With MS2, we obtain for MgRu$_2$CoC (space group P4/mmm) a heat of formation of 0.10 eV atom⁻¹.
Calculations on TaCo$_4$Al$_3$ (space group I4/mmm) with LDA (remark: doubtful: it includes the strain energy of another functional's geometry) yield a heat of formation of -0.58 eV atom⁻¹.
Calculations on NaSrSb (space group P63/mmc) with SCAN+rVV10 yield a heat of formation of -0.87 eV atom⁻¹.
With r²SCAN+D3(BJ)-ATM+SOC, we obtain for Hf5W2 (space group R-3m) (remark: doubtful: it includes the strain energy of another functional's geometry) a heat of formation of 0.19 eV atom⁻¹.
Calculations on IrSnS4 (space group P2/m) with MACE-MPA-0 (machine-learned potential) (remark: doubtful: it includes the strain energy of another functional's geometry) yield a heat of formation of -0.33 eV atom⁻¹.
Calculations on CoGe$_4$ (space group P3$_1$21) with WC (remark: doubtful: it includes the strain energy of another functional's geometry) yield a heat of formation of -0.11 eV atom⁻¹.
Calculations on Zr$_2$TiS$_6$ (space group P$\bar{3}$1c) with LDA (remark: doubtful: it includes the strain energy of another functional's geometry) yield a heat of formation of -1.59 eV atom⁻¹.
With PBEsol, we obtain for Zr$_3$CdC (space group Cmcm) a heat of formation of -0.51 eV atom⁻¹.